Simulation summary

Formula & Symmetry & Case & Method & Result \\
\hline
Ba$_{2}$SrMoO$_{6}$ & No. 225 & - & WC & average electron effective mass 0.78 m0 \\
HRhS2 & Pmn21 & +0.8% biaxial strain in the (010) plane & HSE06+D3 & computed E$_{g}$ 1.44 eV \\